{"compound": "Ir", "space_group": "Fm-3m", "system": "adsorbed atomic H on the (111) surface, unreconstructed, with the B step (close-packed, with a triangular microfacet), on the vicinal (332) surface with terraces 12.5 Å wide, one H per 8.1 Å of step", "method": "RPBE on rescaled PBEsol geometries", "remark": "the same calculation in r2SCAN+rVV10 missed its lab check; a single point with large forces left, so relaxing it would change the energy", "step-edge binding energy Eb (most favourable terrace site to most favourable step site, positive for attraction to the step) [eV]": 0.08, "change in step formation energy per unit length when H moves from a terrace site to a step site [meV/Å]": -10, "log10 enrichment factor of the preferred step site over the preferred terrace site from dilute-limit Boltzmann statistics at 25 °C": 1.4, "log10 enrichment factor of the preferred step site over the preferred terrace site from dilute-limit Boltzmann statistics at 200 °C": 0.9, "log10 enrichment factor of the preferred step site over the preferred terrace site from dilute-limit Boltzmann statistics at 400 °C": 0.6}
{"compound": "structurally distorted (100)-oriented cubic TaN with a bare surface", "system": "C atom (in CH3; bonded to 3 H, and to Ta of the surface) of reacted CH3F (split into CH3 (on Ta) and F (on Ta)), coverage 0.65 per nm²", "method": "r²SCAN ΔSCF on r²SCAN+rVV10 geometries", "remark": "its lab check passed, but had no case like this; the thin slab distorts; the surface is metastable, as it has a lower form; the slab is probably too thin, so it may be 0.4 eV off; other products may be lower", "C 1s core-level binding energy relative to EF (calibrated against one experimental peak) [eV]": 283.15}
{"compound": "Hf1 O2", "space_group": "Pca2₁", "system": "Y replacing Hf next to the H interstitial (Y_Hf–Hᵢ), in its lowest form at each charge", "method": "DFT (r2SCAN)", "remark": "the supercell may bias an open shell's anisotropy; not checked against measurements", "lowest principal value of the elastic dipole tensor for q = +1, EF = E_VBM (positive = expansive) [eV]": 8.2, "middle eigenvalue of the elastic dipole tensor, charge state +1, EF at the valence band maximum (positive for lattice expansion) [eV]": 14.2, "largest eigenvalue of the defect force-dipole tensor at charge +1, with the Fermi level at the valence band edge (positive when the defect expands the lattice) [eV]": 14.5}
{"compound": "(101) surface of α-cristobalite SiO₂ with 4.9 Q³ silanols per nm²", "system": "reaction O-Ta(OEt)4* + H2O → O-Ta(OH)(OEt)3* + EtOH (co-reactant's ligand exchange; following O-H* + Ta(OEt)5 → O-Ta(OEt)4* + EtOH; the grafted Ta is bonded to one O and one OH of the surface), 1.63 nm² cell", "method": "HSE06-D3(BJ)//r²SCAN+rVV10 with a ωB97M-V cluster correction", "remark": "r2SCAN+rVV10 missed its lab check on barriers", "energy barrier relative to the adsorbed reactants [eV]": 0.37, "energy of the transition state with respect to the infinitely separated reactants [eV]": -0.44, "back-reaction barrier from the surface-bound products [eV]": 0.11}